Calculations on In1 S2 Se1 (P1, No. 1) with LDA yield an enthalpy of mixing ΔH_mix from the P1 end members InSe₃ and InS₃ of 4.156 meV/atom.